Calculated properties

| Crystal | System | Theory | Remark | Calculated electronic band gap (at the transition state) [eV] |
|---|---|---|---|---|
| HfO2:Si (Pca2₁, Si on 6.25% of cation sites) | biaxially strained (-1%) (111) film, single Hf30Si2O64 SQS, coherent polarization reversal through the tetragonal structure | HSE06 on r2SCAN+rVV10 geometries | the tetragonal structure is distorted | 6.04 |